First-principles data

1. HfV2C2 [Immm]: PET-MAD-S 1.6 (machine-learned potential) energy of formation -0.76 eV per atom